With B2GP-PLYP-D3(BJ)//ωB97X-D3(BJ), we obtain for gaseous Zr(OEt) (name: ethoxozirconium) (remark: spin-contaminated) a quartet-state electronic energy with respect to the doublet state of 0.45 eV.
With transition-state theory on rev-vdW-DF2//r2SCAN+rVV10, we obtain for the reaction [C2H2N3]* + Mo(CO)6 → [C2H2N3]Mo(CO)5* + CO at a full inhibitor layer of 1,2,4-triazole (bound by triazole + OH* → C2H2N3* + H2O; 3.4 per nm²), less one molecule per cell, on amorphous SiO2 with 4.1 OH per nm² (1.45 nm² cell, gas at 10 Pa) (remark: not checked against measurements; from a constrained structure, not a true saddle; one patch of a glass that a learned potential made; the slab has a lower form; with estimated vibrations) a log10 of the net rate per site in s⁻¹ at 150 °C, for this reaction in the absence of competing ones of -10.4, a log10 of the net rate per site in s⁻¹ at 250 °C, for this reaction in the absence of competing ones of -8.5 and a log10 of the net rate per site in s⁻¹ at 350 °C, for this reaction in the absence of competing ones of -7.2.
With r2SCAN+rVV10//rev-vdW-DF2, we obtain for the surface reaction CH3CH2CH3_ads → CH3CH2CH2_ads + H_ads on CoSi(100), Co/Si termination (remark: the same calculation in rev-vdW-DF2 missed its lab check; the slab's lower magnetic state isn't used) an energy barrier for the surface reaction from the adsorbed initial state of 0.68 eV and a TS energy vs. gas-phase reactant of 0.14 eV.
Calculations on P-doped wurtzite AlN (8.33% anion substitution) (no external stress, supercell composition Al48P4N44) with HSE06 yield an ε⊥^S (static, E ⊥ c) of 8.37 and an εzz (static, z ∥ c) at constant strain of 10.53.
With HSE06, we obtain for the point defect N_i in GaN (charge 0, spin 1/2, about Cs symmetry, nucleus: Ga with 4 N at 1.90 to 1.93 Å, 1.9 Å from the atom with the most spin) (remark: the isotropic part lacks core polarization) a ⁶⁹Ga principal hyperfine coupling constant (smallest in magnitude) of -69.0 MHz, a ⁶⁹Ga principal hyperfine coupling constant (second largest in magnitude) of -74.4 MHz and a ⁶⁹Ga A-tensor eigenvalue of largest magnitude of -81.5 MHz.
Calculations on acetone adsorbed on bare Ru(0001) (0.99 intact molecules per nm²) with r2SCAN+rVV10 yield a deformation energy of the surface of 0.15 eV, an energy cost of distorting the adsorbate from its free geometry to its adsorbed geometry of 1.70 eV, an interaction energy of the strained adsorbate and surface in the distortion/interaction analysis of -3.14 eV and a nonlocal dispersion contribution to the adsorption energy of -0.48 eV.
With DD-r2SCAN, we obtain for F on O's site next to N on O's site in alpha-Al2O3 (R-3c) (in its lowest form at each charge) (remark: the pair may not be bound; not checked against measurements) a minimum eigenvalue of the elastic dipole tensor P(q = +2), electron chemical potential at the VBM (positive for a defect that expands the host) of 3.0 eV, a second-largest principal value of the elastic dipole tensor Pij at q = +2 with the Fermi level at the valence band edge (positive sign for expansion) of 5.4 eV and an elastic dipole tensor, max. principal value (q = +2, EF at VBM, > 0 for expansion) of 21.0 eV.
Calculations on Pd on Si's site in Si2ON2 (Cmc21) with r2SCAN with HSE06 band edges (remark: such peaks were too low in GaN) yield a peak emission energy Eem for hole capture at charge -2 (if radiative) of 3.09 eV.
Calculations on a vacancy of O in cubic Y2O3 (Ia-3) (charge +1, spin 1/2, about C1 symmetry, nucleus: Y with 5 O at 2.16 to 2.29 Å, 3.71 Å from the atom with the most spin) with HSE06 (remark: hardly checked against measurements for such a metal; the orbital term is left out, and may be large; the isotropic part lacks core polarization) yield a ⁸⁹Y isotropic hyperfine coupling constant of -23.3 MHz and a ⁸⁹Y dipolar hyperfine coupling constant T (A∥ = A_iso + 2T) of -4.16 MHz.
With HSE06, we obtain for the point defect Hf_C in 4H-SiC (P63mc) (lattice site of multiplicity 2 and Wyckoff letter b, bonded to 4 Si, bond lengths averaging 1.88 Å) a lowest thermodynamically stable charge state of -1 e.
Calculations on the reaction Al(N(CH3)2)(acac)* → Al(N(CH3)2)* + acac* on Al-terminated RuAl(100) (acac: acetylacetonate) with harmonic transition-state theory on rev-vdW-DF2 (remark: this method missed its lab check on barriers) yield a log10(kf/s⁻¹) at 200 °C of -4.2, a log10(kf/s⁻¹) at 300 °C of -1.0, a log10(kf/s⁻¹) at 400 °C of 1.2 and a log10 of the reverse rate constant in s⁻¹ at 300 °C, per site at unit coverages of 10.4.
Calculations on the point defect C_O in hexagonal La2O3 (charge q = -2, host site O (CN 6, d(O–La) = 2.73 Å)) with r²SCAN (remark: such values missed their lab check) yield an initial-state O 1s core-level binding-energy shift relative to the perfect crystal, averaged over 6 atoms 3.2 Å from the defect center of -0.29 eV and an initial-state O 1s core-level binding-energy shift relative to the perfect crystal, averaged over 3 atoms 4.0 Å from the defect center of -0.21 eV.
Calculations on the reaction MoO2Cl2(g) + CH3OH(g) → Mo(s) + CO2(g) + 2 HCl(g) + H2O(g) with rev-vdW-DF2 (remark: this method missed its lab check, putting depositions too far uphill) yield a ZPE-uncorrected reaction energy (electronic energies only) of 1.31 eV, a free energy of reaction, ΔGr, at 200 °C and a partial pressure of 1 bar for each gas of -0.01 eV, a free energy of reaction, ΔGr, at 300 °C and a partial pressure of 1 bar for each gas of -0.25 eV and a free energy of reaction, ΔGr, at 400 °C and a partial pressure of 1 bar for each gas of -0.49 eV.
Calculations on the gas-phase ion-pair formation e⁻ + MoCl3(NMe2) → MoCl2(NMe2)⁺ + Cl⁻ + e⁻ with r2SCAN-D4//ωB97X-D3(BJ) (remark: not checked against measurements) yield a thermochemical threshold at 0 K of 7.50 eV.
Calculations on the (C_N + Ge_Si) complex in β-Si3N4 (charge +1, on the N site with 3 Si at 1.73 Å, atom: N with 2 Si at 1.72 to 1.73 Å and 1 Ge at 1.82 Å, 1.8 Å from the defect) with r2SCAN ΔSCF (remark: such values missed their lab check) yield a N 1s XPS chemical shift vs. the equivalent site in the defect-free crystal of 0.48 eV, a N 1s core-level shift with respect to the site-averaged pristine bulk value of 0.58 eV, an initial-state contribution to the N 1s core-level shift relative to the same site in the perfect crystal of 0.69 eV and a final-state contribution to the N 1s core-level shift relative to the same site in the perfect crystal of -0.21 eV.
Calculations on CaNi2Si2 (I4/mmm) with PBEsol + Boltzmann transport (remark: the same calculation in r2SCAN missed its lab check) yield a ρph along the a axis at 673 K of 31.4 μΩ·cm, a ρph along the c axis at 673 K of 28.5 μΩ·cm and an orientationally averaged phonon-limited resistivity at 673 K of 30.3 μΩ·cm.
With binary-encounter-Bethe (BEB) theory on Hartree-Fock orbitals with an ωB97M-V threshold, we obtain for gaseous Ir(C4H6) (name: (butadiene)iridium) (remark: not checked against measurements; Hartree-Fock's electronic state may differ from DFT's) a peak electron-impact TICS of 16.1 Å² and an electron energy at the ionization cross section maximum of 71 eV.
Calculations on tetragonal (P42/nmc) ZrO2 with La on 3.12% of the cation sites and Cl on 1.56% of the anion sites (stress-free, one quasi-random Zr31LaO63Cl cell) with r2SCAN+rVV10 (remark: the tetragonal cell is distorted, and is tetragonal only on average) yield a Q_Bader(La), mean of 2.15 e, a Q_Bader(Zr), mean of 2.69 e, a Q_Bader(O), mean of -1.35 e and a Q_Bader(Cl), mean of -0.71 e.
With rev-vdW-DF2//r2SCAN+rVV10, we obtain for HF-covered MgO(100) (8.5 HF/nm², initially bare) (surface unit cell of 1.41 nm²) (remark: a rebuilt layer, which a real surface needn't reach) a change in vacuum level on surface modification, aligned to the potential in the slab interior of -0.05 eV.
With HSE06 + transition-state theory with a kT/h prefactor, we obtain for V_O near the a-HfO2/a-InGaZn4O7 interface (6.6 Å into the amorphous InGaZn4O7 from interface 2, total charge 0, reaction: the O vacancy + H2 → 2 H on its cations) (remark: one path at one site in one model; not checked against measurements) a log10(kf/s⁻¹) with zero-point energy correction at 125 °C of 3.8, a log10(kf/s⁻¹) with zero-point energy correction at 400 °C of 7.8, a log10 of the backward rate constant in s⁻¹, including ZPE correction, at 125 °C of -3.6 and a log10 of the backward rate constant in s⁻¹, including ZPE correction, at 400 °C of 3.4.
With DD-PBE0 on HSE06 geometries, we obtain for the point defect Ni_i in m-HfO2 (charge +3, spin 1/2, about C1 symmetry, nucleus: O with 1 Ni at 1.83 Å and 3 Hf at 2.18 to 2.22 Å, 1.83 Å from the atom with the most spin, the lower in isotropic coupling's size of 2 such) a ¹⁷O isotropic hyperfine coupling constant of -3.89 MHz, an electron–nuclear dipolar coupling constant T for ¹⁷O (A∥ = A_iso + 2T) of 4.23 MHz, a quadrupolar coupling constant χ of oxygen-17 of -6.21 MHz and a net unpaired spin inside the atomic Voronoi polyhedron of -0.018 electrons.
With PBE0-D3(BJ)/SMD//B3LYP-D4, we obtain for HF-assisted hydrolysis of the Si–N bond in the silicon nitride cluster model Si(NH2)3-NH2 in aqueous solution (associative attack at 1 molar etchant, with 3 more water molecules included explicitly) (remark: this method missed its lab check) a free energy of the adduct INT4 relative to the isolated reactants at 25 °C of -15.8 kJ/mol, a ΔG‡ of TS3 (step with 2 H transfers) with respect to the separated reactants at 25 °C of -12.7 kJ/mol, a relative Gibbs energy of intermediate 5 (adduct, 25 °C, separated reactants = 0) of -70.2 kJ/mol, a free energy of the Si–N bond-breaking transition state TS4 relative to the isolated reactants at 25 °C of -29.4 kJ/mol and a G(product complex) − G(separated reactants) at 25 °C of -108.4 kJ/mol.
With rev-vdW-DF2, we obtain for P-doped puckered SnSe monolayer, P on the Se sublattice, free-standing a most stable charge state for EF at midgap of -1 e.
Calculations on the 3C polytype of SiC (F-43m) in which arsenic substitutes for 0.926% of the carbon atoms (4.5×10²⁰ dopants per cm³) (periodically repeated neutral dopants, lattice constants fixed at the undoped r2SCAN values, no SOC) with LAK on r2SCAN geometries (remark: the same calculation in HSE06 missed its lab check) yield a Fermi level with the valence band maximum set to zero of 2.330 eV, an optical effective mass of the conduction electrons of 0.335 m₀ and a bare plasma energy of 1.36 eV.